ScTiBe10 [P6/mmm] by r2SCAN -> theoretical density 2.56 g/cm^3, decomposition energy ΔEd (compound minus competing phases) 5 meV atom⁻¹, cohesive energy 4.10 eV/atom, Fermi-level density of states 0.26 per eV per atom
Sm5Bi6 [P4/nmm] by r2SCAN+rVV10 -> formation energy -1.04 eV/atom
La3Ti2Ge4N11 [P4bm] by HSE06 -> formation energy -0.90 eV/atom
MgFe2PdO6 [R3], (0001) surface by r2SCAN+U (remark: may be polar) -> surface energy 1.31 J m⁻²